| Formula | Space group | Theory | Hill-averaged Poisson ratio | Longitudinal acoustic velocity (polycrystalline average) [km/s] | Transverse wave speed c_T in a polycrystalline solid [km/s] | Debye temperature Θ_D from the average sound velocity [K] |
|---|---|---|---|---|---|---|
| alpha-cesium lead triiodide | Pm-3m, no. 221 | vdW-DF2 | 0.318 | 2.433 | 1.257 | 110.4 |
| Rb2WI6 | Fm-3m | DFT (r2SCAN) | 0.302 | 2.018 | 1.074 | 103.7 |